orthorhombic TiZrBa2O6 (Amm2, #38), [010], [100] shear strain component = +2.25%
functional: CHGNet 0.3.0 (machine-learned potential)
energy relative to the unstrained cell: 1.470 meV/atom
shear stress: 1.445 GPa